First-principles data

crystal  space group  case  theory  remark  substitution energy E_sub [eV]
Pd₂La₂PAsO₂  P4mm  Sn(As) center, 1-in-4 replacement  hybrid DFT (HSE06)  -  0.16
Al₄Pt₂Ru  R3̄m  Ag(Pt) center, 1-in-8 replacement  DFT (r2SCAN)  -  2.39
Fe₂UP₂  I4/mmm  Mn(Fe) center, 1-in-10 replacement  DFT-PBEsol  -  0.05
AlFeCo₂  Fm3̄m  Sn(Al) center, 1-in-8 replacement  DFT (LDA)  doubtful: it includes the strain energy of another functional's geometry  1.52
B8 AlAs  -  Ge(As) center, 1-in-36 replacement  DFT-PBEsol  -  1.00
TlSbSe₂  P1  S(Se) center (site 1 of 8), 1-in-16 replacement  DFT (r2SCAN)  -  -0.06
GaIn₃As₂Sb₂  Pmm2  Bi(Sb) center, 1-in-8 replacement  DFT (r2SCAN)  -  0.45
VTi₃C₃  Cmcm  Ta(Ti) center (site 2 of 2), 1-in-12 replacement  PET-OMAD-S (machine-learned potential)  -  0.04
GeBi₂Te₄  R3̄m  Cd(Bi) center, 1-in-8 replacement  DFT (LDA)  doubtful: it includes the strain energy of another functional's geometry  0.40
In5P2As3  F222  S substituting for As (site 2 of 2), 1 in 9  DFT (r2SCAN)  -  0.22
MgSiPAs  I2₁2₁2₁  Te(As) center, 1-in-10 replacement  vdW-DF-cx  doubtful: it includes the strain energy of another functional's geometry  1.12
AlLiCs₂Cl₆  Fm3̄m  Si(Al) center, 1-in-4 replacement  mBEEF  doubtful: it includes the strain energy of another functional's geometry  3.98
TaCr2  Fd-3m  Nb substituting for Cr, 1 in 16  DFT-PBEsol  -  0.72
LaRuPdSi2  I-4m2  Zr substituting for La, 1 in 9  PET-MAD-S 1.6 (machine-learned potential)  -  1.02
K2NiF4-type Ca2SiO4  I4/mmm  Ru substituting for Ca, 1 in 10  DFT (r2SCAN)  -  7.92
A15 Cr₃Ge  -  Pt(Ge) center, 1-in-8 replacement  TM  -  0.98